compound  functional  remark  activation energy from the adsorbed reactant [eV]
decomposition of surface-bound SiCl₂CH₃ to surface-bound SiClCH₃ and chlorine adatom on Ru(0001)  rev-vdW-DF2  this method missed its lab check  0.11
the reaction Mo(OH)Cl4* → MoOCl4* + H* on Mo(111)  r2SCAN+rVV10//rev-vdW-DF2  the same calculation in rev-vdW-DF2 missed its lab check; only an estimate, as no saddle converged; a reactant or product has no intact minimum; further bonds break past the saddle  1.43